tetragonal ordered Mg0.2Cd0.8S (#82) / r²SCAN and r²SCAN+rVV10 / static dielectric constant 8
tetragonal ordered CuGa0.5Al0.5Se2 (#121) / DFT (r2SCAN) / static dielectric constant 10
triclinic Rb2MoAs2O9 (#2) / DFT (r2SCAN) / static dielectric constant 9
triclinic CaTi4O8 (#2) / r²SCAN+U and HSE06 / static dielectric constant 24